At the DFT (r2SCAN) level, Ag2Sn3Se6 in C2/m shows a real dielectric function ε_1(633 nm) of 11 and an imaginary part of the relative permittivity at 633 nm of 11.
According to DFT (r2SCAN), ScHfCu4 in F-43m has a real dielectric function ε_1(633 nm) of -0.93 and an imaginary part of the relative permittivity at 633 nm of 16.
At the DFT (r2SCAN) level, BaSrCuGe3 in Fmmm, No. 69 shows a real dielectric function ε_1(633 nm) of 7.1 and an imaginary part of the relative permittivity at 633 nm of 17.
According to DFT (r2SCAN), Tm5In3 in P6_3/mcm, No. 193 has a real dielectric function ε_1(633 nm) of -2.1 and an imaginary part of the relative permittivity at 633 nm of 19.